First-principles data

## monoclinic Ni5Pd2CoSi8 (Pm)
LAK results
mean density of states in a window of roughly ±0.4 eV centred on EF: 0.266 states/eV per atom